Computed values

| Crystal | System | Functional | Remark | Result |
|---|---|---|---|---|
| Ga–As oxidation by H₂O₂(aq) in GaAs modeled as the Ga(OH)₂(H₂O)-AsH₂ cluster | 6 more waters included explicitly, 1 mol dm⁻³ etchant, oxidation proceeds stepwise | ωB97M-V/SMD//B3LYP-D4 | this method missed its lab check; probably too high, as this functional overestimates saddles with a long O-O bond; includes the metal's uptake of water; the metal may hold too few waters | free energy of the second transition state (formation of the As-O bond, cleavage of the Ga-As and O-O bonds and hydrogen transfer) with respect to the isolated reactants at 25 °C 108.1 kJ/mol |
| aqueous cleavage of the Si-O bond of Si(OH)-O at a corner of the cube Si8O12, whose other corners bear H (a cluster model of SiO2) by acid hydrolysis with H3O⁺ | 3 additional explicit water molecules, 1 M etchant, associative mechanism | ωB97M-V/SMD//B3LYP-D4 | this method missed its lab check; in ωB97M-V/SMD it lies below a neighboring minimum, so is no barrier from that side; probably too high, as the hydronium must stay beside the bond | G(TS2, 2 H transfers) − G(separated reactants) at 25 °C 95.8 kJ/mol |
| Ge–Si oxidation by HO₂⁻(aq) in SiGe modeled as the Ge(OH)F₂-SiH₃ cluster | 3 more waters included explicitly, 1 mol dm⁻³ etchant, oxidation proceeds stepwise | PBE0-D3(BJ)/SMD//B3LYP-D4 | this method missed its lab check; no saddle was found, so a constrained structure stands in for it | Gibbs energy of the second transition state relative to the separated reactants (Si-O forms, Ge-Si breaks and Ge-O breaks, 25 °C) 11.4 kJ/mol |
| scission of the silicon–oxygen bond of Si(OH)₃-OC₂H₅, a cluster model of deposited SiO₂, by HF in water | 3 additional explicit water molecules, 1 M etchant, associative mechanism | LC-ωPBE-D3(BJ)/SMD//B3LYP-D4 | this method missed its lab check; in ωB97M-V/SMD it lies below a neighboring minimum, so is no barrier from that side | G(TS2, 2 H transfers) − G(separated reactants) at 25 °C 48.6 kJ/mol |
| reaction GeH₃-H + OH⁻ in water with N(CH₃)₄⁺, breaking the Ge-H bond | associative reaction path, 1 M etchant as a preformed complex, 3 added explicit waters | LC-ωPBE-D3(BJ)/SMD//B3LYP-D4 | this method missed its lab check; no saddle was found, so a constrained structure stands in for it | ΔG of TS2 vs. separated reactants (Ge–H cleavage, 25 °C) 119.6 kJ/mol |
| Si-N bond scission by aqueous H₃PO₄ in Si(OH)₃-NHSi(OH)₃ (a model cluster for Si3N4) | 3 additional explicit water molecules, 1 M etchant, associative mechanism | r²SCAN-D4/SMD//B3LYP-D4 | this method missed its lab check; in ωB97M-V/SMD it lies below a neighboring minimum, so is no barrier from that side | TS2 free energy referenced to the free reactants (H-transfer step, T = 25 °C) 0.5 kJ/mol |